| formula | case | method | remark | Φ_n(P away from electrode) − Φ_n(P toward electrode) [eV] | electron barrier change ΔΦ_n upon switching, scaled to the thick-film limit (polarization away from the electrode minus toward it) [eV] | λ_eff [Å] |
|---|---|---|---|---|---|---|
| short-circuited W(110)/Hf0.5Zr0.5O2(001)/W(110) capacitor with a polar Pca2_1 film | 8 cation planes thick, ordered alloy, bcc W strained to fit the film, abrupt single-domain model, polarization counted from cubic fluorite, with 1/2 N added for each outermost cation at its top interface, at the top electrode | r2SCAN+rVV10 | this method missed its lab check; includes any change in the interface's bonding | -0.04 | -0.04 | -0.003 |